DFT results

## clean TaC(100) surface, etch step XeF2(g) → 2 F (each on 1 Ta) + Xe (on 1 Ta) (XeF2 breaking its Xe-F bond), surface area of 1.29 nm² per cell
r²SCAN+rVV10 results
ZPE correction to the reaction energy (separated reactants → product): 0.04 eV